| Crystal | Case | Method | Remark | Lower bound on log10(r_uptake on Cu(111) / r_uptake on SiOCH) at 150 °C | Lower bound on log10(r_uptake on Cu(111) / r_uptake on SiOCH) at 250 °C | Lower bound on log10(r_uptake on Cu(111) / r_uptake on SiOCH) at 350 °C | Upper end of the range of log10(rate on Cu(111) / rate on SiOCH) for uptake at 150 °C | Upper end of the range of log10(rate on Cu(111) / rate on SiOCH) for uptake at 250 °C | Upper end of the range of log10(rate on Cu(111) / rate on SiOCH) for uptake at 350 °C |
|---|---|---|---|---|---|---|---|---|---|
| clean Cu(111) vs. SiOCH modelled as methylated a-SiO2 with 2.8 Si-CH3/nm² and 1.4 OH/nm² | initial uptake of HfCl4 after the inhibitor 3-hexyne (100 Pa; a layer with a one-molecule gap in each cell wherever it stays), partial pressure of the precursor: 10 Pa | transition-state theory on optB88-vdW//r2SCAN+rVV10 (no better than guessing on published processes) | r2SCAN+rVV10 missed its lab check on sticking probabilities; first steps on ideal surfaces, not a film's selectivity; one patch of a glass that a learned potential made; the limits are for a further step that takes 1 s or no time; the slab may have a lower form; this approach missed its lab check on selectivity | -8.0 | -9.0 | -9.5 | 0.1 | 0.5 | 1.0 |